r2SCAN on r2SCAN+rVV10 geometries gives a surface O atom (bonded to H and 3 Mg, and to Mg of the adsorbate; donating an H bond to O; 0.3 Å above the adsorbate-free surface's top heavy atom) beside the adsorbed product of the step O-H* + O-Mg(C5H5)* → (O)2Mg* + CpH (earlier: MgCp2 binds at O-H and loses Cp as CpH) on hydroxylated MgO(111), with 13.1 bridging OH per nm² (coverage 1.09 per nm²) (remark: the product may have lower forms) a Bader charge of O (ground state) of -1.51 e and a Bader charge of O (with the core hole, counting its charge) of -0.90 e.